Computed values

Mo₆C₅ (C2/m), uniaxial strain ε = +2% along [100]; DFT (PBEsol); lattice constant a: 5.411 Å; b: 9.184 Å; cell parameter along the c axis: 5.245 Å; calculated density: 8.612 g/cm3; avg. NN distance r_NN: 2.067 Å; shortest C nearest-neighbour distance: 1.996 Å